Simulation summary

r2SCAN run on AtCoO6Pb (space group P312, No. 149), neutral fluorine interstitial, supercell of 27 atoms finished: net μ_spin per cell = 1 μB, maximum local spin moment = 0.258 μB
rVV10 run on CrITe2 (space group C2/m, No. 12), two-dimensional (2D) nanosheet, thickness 1 layer finished: harmonic mean of the directional hole effective masses = 8.748 m_0, maximum local spin moment = 3.074 μB
PBEsol run on Ag2CdS2Se2Sn (space group C2, No. 5) finished: theoretical energy of the lowest unoccupied state relative to the highest occupied state = 0.016 eV
HSE06 run on CCaO3 (space group P-1, No. 2), neutral vacant calcium site, 30-site supercell, all Δμ = 0 relative to the elemental phases (remark: doubtful: it includes the strain energy of another functional's geometry) finished: defect formation enthalpy ΔH_f = 11.0 eV
vdW-DF3-opt2 run on AlCNb (space group P4/nmm, No. 129), neutral vacant niobium site, supercell of 48 atoms finished: N(E) within ~0.4 eV of E_F = 0.442 states/eV per atom
PBEsol run on V2PdAgS4 (space group P-3m1) finished: formation energy = -0.8 eV atom⁻¹
OFR2 run on Au2HfZr (space group P4mm, No. 99) finished: N(E) within ~0.4 eV of E_F = 0.507 states/eV per atom
r2SCAN+SOC run on PdRh2Sc4Zn (space group R-3m, No. 166), titanium substitutional on scandium (next to 1 Pd, 4 Rh and 3 Zn), 1 of 16 replaced (remark: doubtful: it includes the strain energy of another functional's geometry) finished: substitution energy E_sub = 0.6 eV
r2SCAN+SOC run on Ga3ZnZr2 (space group R-3m, No. 166), titanium substitutional on zirconium, 1 of 8 replaced finished: substitution energy E_sub = 0.6 eV
PBEsol run on AuLa2MnN (space group P4/mmm, No. 123) finished: formation energy = -0.8 eV atom⁻¹
PBEsol run on CdPb3S2Se2(11-20) (space group R-3m, No. 166), thickness t = 4.2 Å finished: IP = 5.0 eV
PBEsol run on Al2Pd (space group Fm-3m, No. 225), cobalt substitutional on aluminum, 1 of 16 replaced finished: cell length a = 5.863 angstrom, mean dopant-site bond length (CN = 4) = 2.508 angstrom, relative change in mean atomic volume = -1.325 %